Calculated properties

- HgAsP [R3m], electrons: HSE06 with spin–orbit coupling thermoelectric power at 600 K and a carrier density of 1e+18 cm⁻³ -523 μV/K, thermoelectric power at 600 K and a carrier density of 1e+19 cm⁻³ -336 μV/K, thermoelectric power at 600 K and a carrier density of 1e+20 cm⁻³ -181 μV/K, thermoelectric power at 600 K and a carrier density of 1e+21 cm⁻³ -66 μV/K
- La2O11Ti4 [C2/c], electrons: HSE06 with spin–orbit coupling (remark: The electrons are so heavy that they may hop rather than move in bands, which the calculation assumes) thermoelectric power at 600 K and a carrier density of 1e+18 cm⁻³ -771 μV/K, thermoelectric power at 600 K and a carrier density of 1e+19 cm⁻³ -573 μV/K, thermoelectric power at 600 K and a carrier density of 1e+20 cm⁻³ -374 μV/K, thermoelectric power at 600 K and a carrier density of 1e+21 cm⁻³ -172 μV/K
- SrAl2Si2 [P-3m1], holes: r2SCAN with spin–orbit coupling (remark: The undoped crystal's own electrons and holes change the coefficient by 10 μV/K or more up to 10²⁰ per cm³ at 300 K, up to 10²⁰ at 600 K and up to 10²¹ at 900 K, and the second set's often at heavier doping and lower temperature too. Those values, of which some even have their sign reversed, hang on the overlap, and on giving electrons and holes the same relaxation time. r2SCAN can close a real gap. HSE06 gives these bands no gap) thermoelectric power at 600 K and a carrier density of 1e+18 cm⁻³ -51 μV/K, thermoelectric power at 600 K and a carrier density of 1e+19 cm⁻³ -50 μV/K, thermoelectric power at 600 K and a carrier density of 1e+20 cm⁻³ -35 μV/K, thermoelectric power at 600 K and a carrier density of 1e+21 cm⁻³ 62 μV/K
- Au2SSe [Cm], electrons: HSE06 with spin–orbit coupling thermoelectric power at 600 K and a carrier density of 1e+18 cm⁻³ -490 μV/K, thermoelectric power at 600 K and a carrier density of 1e+19 cm⁻³ -334 μV/K, thermoelectric power at 600 K and a carrier density of 1e+20 cm⁻³ -156 μV/K, thermoelectric power at 600 K and a carrier density of 1e+21 cm⁻³ -43 μV/K